DFT results

A (001) slab of NaCl-type sodium hydride (film 11.9 angstroms in thickness) was studied in PET-OMAD-S (machine-learned potential), where its surface energy σ equals 0.22 J/m2.
A (110) slab of intermetallic NiAg8 (space group I4/mmm, No. 139) (film 6.0 angstroms in thickness) was studied in GGA-PBEsol, where its surface energy σ equals 1.12 J/m2.
Within r²SCAN+SOC, the hafnium niobium carbide Hf4NbC5 (space group C2/m, No. 12) is found to have a DOS near EF (about ±0.4 eV) of 0.198 states/eV per atom.
The (010) surface of Hf3BSe3 (space group P21/m) (8.9 Å film) was studied in HSE (remark: doubtful: it includes the strain energy of another functional's geometry), where its surface energy σ equals 1.40 J/m2.
intermetallic Pd3CuAu4 (space group Cmmm, No. 65) was studied in OFR2, where its DOS near EF (about ±0.4 eV) equals 0.565 states/eV per atom.
Within GGA-PBEsol, Zn substituting for Hg in HgGeF6 (space group R-3) (1 in 4) is found to have a calculated width of the largest electronic gap close to EF of 2.821 eV and a calculated occupied-unoccupied gap of 2.821 eV.
A Bi-on-Ir substitution in rhodium iridium telluride RhIr2Te6 (space group C2/m, No. 12) (substitution level 1/12) was studied in HISS, where its DOS near EF (about ±0.4 eV) equals 0.232 states/eV per atom.
Within HSE, a Ti-on-Zr substitution in scandium zirconium nitride Sc2ZrN3 (space group P-3m1, No. 164) (substitution level 1/4) is found to have a DOS near EF (about ±0.4 eV) of 0.154 states/eV per atom.
A (100) slab of intermetallic NbPtPd4 (space group Cmmm, No. 65) (film 3.9 angstroms in thickness) was studied in GGA-PBEsol, where its DOS near EF (about ±0.2 eV) equals 1.017 states/eV per atom.
intermetallic Ca4IrCu (space group C2/c, No. 15) was studied in r²SCAN+D3(BJ)-ATM+SOC, where its DOS near EF (about ±0.4 eV) equals 0.509 states/eV per atom.
Within HSE, the neutral Cu interstitial in As1 Ga4 In1 Sb4 (space group Cm, No. 8) (30-atom supercell) (remark: doubtful) is found to have a calculated width of the largest electronic gap close to EF of 0.332 eV.
Co2NiAl4 (space group R3m) was studied in AM05, where its magnetization M equals 0.14 μ_B/atom.
Within r²SCAN, a (001) slab of lanthanum yttrium phosphide LaY4P5 (space group Immm, No. 71) (film 10.0 angstroms in thickness) is found to have a surface energy σ of 1.62 J/m2.
zirconium ditelluride (space group R-3m, No. 166) was studied in r²SCAN+D3(BJ), where its DOS near EF (about ±0.2 eV) equals 0.217 states/eV per atom and its avg. Fermi velocity vF equals 4.282 10⁵ m/s.
Experiment gives PBr5 (Pbcm) a formation enthalpy of -66 kcal/mol (298 K). Within HSE, phosphorus pentabromide (space group Pbcm, No. 57) (remark: doubtful: it includes the strain energy of another functional's geometry) is found to have a ΔHf of -0.42 eV atom⁻¹.
Within r²SCAN, a (100) slab of intermetallic NiAg2Cu4 (space group I4mm, No. 107) (film 5.5 angstroms in thickness) is found to have a ⟨dNN⟩ of 2.489 Å, a film thickness (nucleus to nucleus) of 4.370 Å and a shortest interatomic distance of 2.400 Å.
Within AM05, a W-on-Hf substitution in As1 Hf2 P1 (space group R-3m, No. 166) (substitution level 1/32) is found to have a DOS near EF (about ±0.4 eV) of 0.401 states/eV per atom.
Lu substituting for Y in MgYAu4Zn2 (space group R-3m) (1 in 4) was studied in r²SCAN+D3(BJ)-ATM, where its substitution energy E_sub equals 0.21 eV.
Within MS-PBEl, neutral Nb on the Ti site in barium niobium titanium oxide Ba3NbTi2O9 (space group P-3m1, No. 164) (30-atom supercell) is found to have a DOS near EF (about ±0.4 eV) of 0.219 states/eV per atom.
C6 Ge5 Si3 (space group Cm, No. 8) was studied in GGA-PBEsol, where its a equals 5.539 Å, its b-axis length equals 3.198 Å and its lattice parameter c equals 19.98 Å.
A Sn-on-Al substitution (8-fold site) in intermetallic Pd5Al3 (space group Pbam, No. 55) (substitution level 1/12) was studied in r²SCAN, where its DOS near EF (about ±0.4 eV) equals 0.336 states/eV per atom.
A (100) slab of barium ruthenium iridium arsenide BaRuIrAs2 (space group I-4m2, No. 119) (film 6.1 angstroms in thickness) was studied in HSE, where its work function φ equals 3.96 eV.
A (101) slab of intermetallic Pt4GaSn (space group P4/mmm, No. 123) (film 10.2 angstroms in thickness) was studied in GGA-PBEsol, where its work function φ equals 5.11 eV.
Within r²SCAN, In substituting for Pb in MgPbF6 (space group R-3) (1 in 4) is found to have an a of 5.170 Å, a lattice parameter c of 14.23 Å, a mean distance between the dopant and its 6 nearest neighbours of 2.073 Å and a lattice volume change on a per-atom basis of -0.042 %.
cadmium sulphate (space group Cmcm, No. 63) was studied in HSE, where its calculated width of the largest electronic gap close to EF equals 5.040 eV and its calculated occupied-unoccupied gap equals 5.040 eV.
A (010) slab of intermetallic ZrTi2Nb6 (space group C2/m, No. 12) (film 6.9 angstroms in thickness) was studied in HSE12s, where its calculated electronic band gap equals 0.00 eV.
A Si-on-N substitution (next to 2 Ga and 2 In) in indium gallium nitride InGa4N5 (space group Imm2, No. 44) (substitution level 1/15) was studied in GGA-PBEsol, where its calculated occupied-unoccupied gap equals 0.000 eV.
Within BEEF-vdW, the (100) surface of YFeSi (space group P4/nmm) (6.0 Å film) is found to have a DOS near EF (about ±0.2 eV) of 0.873 states/eV per atom, a spin polarisation of the electronic states near the Fermi level of -24.18 % and a highest spin magnetic moment among all atomic sites of 1.456 μB.
A Na-on-Sc substitution in scandium monotelluride (space group P63/mmc, No. 194) (substitution level 1/16) was studied in GGA-PBEsol, where its DOS near EF (about ±0.4 eV) equals 0.573 states/eV per atom.
Within PBEsol+U, C2 Mg1 Mn1 O6 (space group R-3, No. 148) is found to have a highest spin magnetic moment among all atomic sites of 4.663 μB.
As1 Bi1 La4 Se2 (space group P2/m, No. 10) was studied in HSE, where its DOS near EF (about ±0.4 eV) equals 0.348 states/eV per atom, its arithmetic mean of the Voigt and Reuss shear moduli equals 37.83 GPa, its E_Hill equals 95.20 GPa and its ν (Hill average) equals 0.258.
A (010) slab of intermetallic AgCu6 (space group Immm, No. 71) (film 7.0 angstroms in thickness) was studied in GGA-PBEsol, where its work function φ equals 4.49 eV.